Crystal  System  Theory  Remark  Result
fluorinated m-HfO2(-111), F areal density 18.3 × 10¹⁴ cm⁻²  reaction Hf* + 4 F* + 2 Si(CH3)3(OCH3)(g) → Hf vacancy + HfF2(OCH3)2(g) + 2 SiF(CH3)3(g) at a top Hf atom (originally bonded to already come out onto the surface, 6.3 Å from its site, and has 6 F), in a rebuilt form of the surface, 1.31 nm² cell  r2SCAN+rVV10  this method missed its lab check on which materials etch; the surface has many rebuilt forms, and lower ones may exist; the surface is metastable, as it has a lower form  overall reaction energy per atom removed 2.57 eV
isolated system of one neutral sulfur atom and one neutral thallium atom  lowest electronic state found, classical scattering by the repulsive part of the potential, by centre-of-mass energy  scalar-relativistic CCSD(T)  not checked against measurements  elastic momentum-transfer cross section Q_m at 100 eV 4.35 Å²; elastic momentum-transfer cross section Q_m at 300 eV 2.70 Å²; elastic momentum-transfer cross section Q_m at 1000 eV 1.47 Å²